| Crystal | Symmetry | System | Theory | Remark | Highest-frequency Γ mode without LO–TO splitting [1/cm] |
|---|---|---|---|---|---|
| SnMoScN | P3̄m1 | - | DFT (PBEsol) | without LO-TO splitting | 493 |
| GaRh₂V | P4/mmm | - | DFT (PBEsol) | without LO-TO splitting | 298 |
| Sn₃Co₂ | P3̄m1 | with the lattice vectors of Co₂In₃ | DFT (PBEsol) | without LO-TO splitting | 216 |
| Au₃Ru | Pm3̄m | - | DFT (r2SCAN) | without LO-TO splitting | 164 |
| PbHgS₂ | P4̄m2 | pressure: 0.5 GPa | hybrid DFT (HSE06) | without LO-TO splitting | 259 |
| Si₃Se₄ | Pbam | uniaxially strained by -0.8% along [010] | DFT (PBEsol) | without LO-TO splitting | 385 |
| ZnMgBa₄ | P4/mmm | - | DFT (r2SCAN) | without LO-TO splitting | 162 |
| InHfSb | P4/nmm | - | DFT (r2SCAN) | without LO-TO splitting | 173 |